Calculated properties

Compound  Symmetry  Case  Functional  Remark  Result  expt.
GaAlAsSb  P3m1  +1.2% uniaxial strain along [1-100]  PET-MAD-S 1.6 (machine-learned potential)  without LO-TO splitting  highest-frequency Γ mode without LO–TO splitting 354 cm⁻¹  -
PtCoTi<sub>2</sub>Si<sub>2</sub>  P2<sub>1</sub>/m, #11  +1.2% uniaxial deformation along [100]  SevenNet-0 (machine-learned potential)  -  strain energy per atom 0.700 meV/atom; applied uniaxial stress (σ > 0 for tension) 1.231 GPa  -
stannous oxide  Pmn2<sub>1</sub>, #31  under uniaxial strain of +1% in the [001] direction, other dimensions fixed  DFT-LDA  -  computed direct band gap 1.881 eV  unstrained SnO (P4/nmm): smallest direct gap 2.27 eV
V<sub>2</sub>CN  P4/mmm, #123  -  vdW-DF-C09  -  volume per atom 8.7 Å^3/atom  -